We ran LDA on CuAu-ordered InGaP2 (space group P-4m2) and found that its calculated band gap Eg is 0.8 eV. Experiment gives InGaP2 (phase not stated) a band gap of 1.83 eV (p-type layer in tandem cell).

When Nb3GaC2 (space group No. 194) is calculated with HSE06, the calculated band gap Eg is 0.0 eV.

When YScN2 (space group No. 5) (biaxial ε∥ = +1%, (010) plane) is calculated with PBEsol, the calculated band gap Eg is 0.0 eV.

When Hf2TiPd4P4 (space group Pm) (-0.75% uniaxial strain along [001]) is calculated with HSE06, the calculated band gap Eg is 0.0 eV.

When TaW2 (space group No. 194) is calculated with PBEsol, the calculated band gap Eg is 0.0 eV.

When Hf3NbRh12 (space group No. 229) (8 GPa) is calculated with PBEsol, the calculated band gap Eg is 0.0 eV.

When TlFeSe2 (space group No. 12) is calculated with PBEsol+DMFT (remark: not the ground state), the calculated band gap Eg is 0.0 eV. Experimentally, it has a band gap of 0.68 eV (electrical conductivity vs temperature).

We ran HSE06+D3 on bcc Ar (space group Im-3m) and found that its calculated band gap Eg is 10.2 eV. In experiments on Ar (fcc, Fm-3m), the band gap is 14.2 eV.